Computed values

[B2GP-PLYP-D3(BJ)//ωB97X-D3(BJ)] gaseous SnF(dmamp), name: (1-dimethylamino-2-methyl-2-propoxo)fluorotin (remark: not checked against measurements): ionization energy without geometry relaxation = 8.71 eV, adiabatic ionization energy = 8.28 eV, AEA (anion rearranges) = 0.09 eV, vertical electron detachment energy of the rearranged anion = 1.08 eV
[ωB97M-V//ωB97X-D3(BJ)] gaseous Si(NiPr2), name: (diisopropylamido)silicon (remark: not checked against measurements): ionization energy without geometry relaxation = 6.05 eV, adiabatic ionization energy = 5.66 eV
[B2GP-PLYP-D3(BJ)//ωB97X-D3(BJ)] gaseous CuCp(CO), name: carbonyl(cyclopentadienyl)copper (remark: not checked against measurements): ionization energy without geometry relaxation = 8.17 eV, adiabatic ionization energy = 8.04 eV
[r2SCAN-D4//ωB97X-D3(BJ)] gaseous Co(O2CH)2, name: bis(formato)cobalt (remark: not checked against measurements): ionization energy without geometry relaxation = 9.56 eV, adiabatic ionization energy = 8.78 eV, vertical first electron affinity = 0.84 eV, AEA (anion rearranges) = 1.54 eV, vertical electron detachment energy of the rearranged anion = 2.79 eV
[B2GP-PLYP-D3(BJ)//ωB97X-D3(BJ)] gaseous AsHPh, name: hydrido(phenyl)arsenic (remark: not checked against measurements): ionization energy without geometry relaxation = 7.52 eV, adiabatic ionization energy = 7.46 eV, vertical first electron affinity = 1.36 eV, EA_adiab = 1.43 eV, vertical detachment energy of the anion = 1.42 eV
[r2SCAN-D4//ωB97X-D3(BJ)] gaseous CoCp2, name: bis(cyclopentadienyl)cobalt (remark: the double hybrid and the other functionals disagree; a ground state's spin is unsure): ionization energy without geometry relaxation = 5.44 eV, adiabatic ionization energy = 5.25 eV
[CCSD(T)//ωB97X-D3(BJ)] gaseous As(SiH3)3, name: tris(silyl)arsine (remark: not checked against measurements): ionization energy without geometry relaxation = 9.35 eV, adiabatic ionization energy = 8.12 eV, EA_adiab = 0.03 eV, vertical detachment energy of the anion = 1.47 eV
[B2GP-PLYP-D3(BJ)//ωB97X-D3(BJ)] gaseous Ca(allyl), name: (allyl)calcium (remark: not checked against measurements): ionization energy without geometry relaxation = 5.37 eV, adiabatic ionization energy = 5.32 eV, vertical first electron affinity = 0.68 eV, EA_adiab = 0.79 eV, vertical detachment energy of the anion = 0.81 eV
[B2GP-PLYP-D3(BJ)//ωB97X-D3(BJ)] gaseous EtCOMe, name: 2-butanone: ionization energy without geometry relaxation = 9.64 eV, adiabatic ionization energy = 9.47 eV
[PBE0-D3(BJ)//ωB97X-D3(BJ)] gaseous PtI2, name: platinum diiodide (remark: not checked against measurements; includes a large, rough spin-orbit shift): ionization energy without geometry relaxation = 9.05 eV
[CCSD(T)//ωB97X-D3(BJ)] gaseous LaMeCl2, name: dichloro(methyl)lanthanum (remark: not checked against measurements): ionization energy without geometry relaxation = 8.97 eV, adiabatic ionization energy = 8.12 eV, vertical first electron affinity = 1.15 eV, EA_adiab = 1.23 eV, vertical detachment energy of the anion = 1.32 eV
[ωB97M-V//ωB97X-D3(BJ)] gaseous TiCl4(PH3), name: tetrachloro(phosphine)titanium (remark: not checked against measurements): ionization energy without geometry relaxation = 10.17 eV, vertical first electron affinity = 2.51 eV
[CCSD(T)//ωB97X-D3(BJ)] gaseous AsH(NHMe)2, name: bis(methylamino)arsine (remark: not checked against measurements): ionization energy without geometry relaxation = 8.59 eV, adiabatic ionization energy = 7.97 eV
[PBE0-D3(BJ)//ωB97X-D3(BJ)] gaseous RhFCl, name: chlorofluororhodium (remark: not checked against measurements): ionization energy without geometry relaxation = 10.46 eV, vertical first electron affinity = 2.68 eV, EA_adiab = 2.80 eV, vertical detachment energy of the anion = 3.02 eV
[PBE0-D3(BJ)//ωB97X-D3(BJ)] gaseous HfCp2Me, name: bis(cyclopentadienyl)(methyl)hafnium (remark: not checked against measurements): ionization energy without geometry relaxation = 5.63 eV, adiabatic ionization energy = 5.59 eV
[ωB97M-V//ωB97X-D3(BJ)] gaseous NMe2Pr, name: N,N-dimethylpropylamine: ionization energy without geometry relaxation = 8.28 eV, adiabatic ionization energy = 7.54 eV
[CCSD(T)//ωB97X-D3(BJ)] gaseous GeH3(NH2), name: aminogermane (remark: not checked against measurements): ionization energy without geometry relaxation = 9.84 eV, adiabatic ionization energy = 9.12 eV
[r2SCAN-D4//ωB97X-D3(BJ)] gaseous CuCl, name: copper monochloride: ionization energy without geometry relaxation = 9.82 eV
[B2GP-PLYP-D3(BJ)//ωB97X-D3(BJ)] gaseous GaH(NMe3), name: hydrido(trimethylamine)gallium (remark: not checked against measurements): ionization energy without geometry relaxation = 6.96 eV, adiabatic ionization energy = 6.58 eV
[CCSD(T)//ωB97X-D3(BJ)] gaseous YBr, name: yttrium monobromide (remark: not checked against measurements): ionization energy without geometry relaxation = 6.64 eV, adiabatic ionization energy = 6.62 eV, vertical first electron affinity = 0.52 eV, EA_adiab = 0.67 eV, vertical detachment energy of the anion = 0.73 eV
[r2SCAN-D4//ωB97X-D3(BJ)] gaseous MoOClBr, name: bromochlorooxomolybdenum (remark: not checked against measurements): ionization energy without geometry relaxation = 9.06 eV, adiabatic ionization energy = 8.84 eV, vertical first electron affinity = 1.83 eV, EA_adiab = 1.93 eV, vertical detachment energy of the anion = 1.99 eV
[PBE0-D3(BJ)//ωB97X-D3(BJ)] gaseous Se(CF3)2, name: bis(trifluoromethyl)selenium: ionization energy without geometry relaxation = 10.39 eV
[PBE0-D3(BJ)//ωB97X-D3(BJ)] gaseous SnCl2(OMe), name: dichloro(methoxo)tin (remark: not checked against measurements): ionization energy without geometry relaxation = 9.16 eV, adiabatic ionization energy = 8.35 eV, vertical first electron affinity = 2.87 eV, EA_adiab = 3.70 eV, vertical detachment energy of the anion = 4.24 eV
[PBE0-D3(BJ)//ωB97X-D3(BJ)] gaseous OsOCl, name: chlorooxoosmium (remark: not checked against measurements): ionization energy without geometry relaxation = 9.31 eV, vertical first electron affinity = 1.92 eV, EA_adiab = 2.20 eV, vertical detachment energy of the anion = 2.86 eV